Calculated properties

When a freestanding Hf₀.₅Zr₀.₅O₂ membrane with (010) faces and 6 cation layers, derived from the polar oIII polymorph (Pca2_1) ((1×2) surface cell, no adsorbates, polar axis along [001], Hf and Zr on alternating planes) is calculated with r2SCAN+rVV10 (remark: not checked against measurements; it may have no barrier to the lower form; only metastable; the k-mesh can miss a band edge), the ionisation energy (mean of both faces) is 7.39 eV, the electron affinity (mean of both faces) is 3.21 eV and the computed band gap (counting any surface states) is 4.19 eV.
When a freestanding HfO₂ membrane with (011) faces and 8 cation layers, derived from the polar oIII polymorph (Pca2_1) (polar axis along c, 3 O per surface replaced by 2 F each, per 37 Å² cell) is calculated with one-shot HSE06 on r2SCAN+rVV10 orbitals and geometries (remark: not checked against measurements; the k-mesh can miss a band edge), the ionisation energy (polarization's positive face) is 9.04 eV, the ionisation energy (polarization's negative face) is 10.19 eV, the electron affinity (polarization's positive face) is 3.20 eV, the electron affinity (polarization's negative face) is 4.35 eV and the computed band gap (counting any surface states) is 5.84 eV.
We ran one-shot HSE06 on r2SCAN+rVV10 orbitals and geometries on a free-standing (111) film of 8 cation layers cut from monoclinic (P21/c) ZrO2 (bare) (remark: this method missed its lab check; the k-mesh can miss a band edge) and found that its ionisation energy (from the bulk band edge, mean of both faces) is 7.96 eV.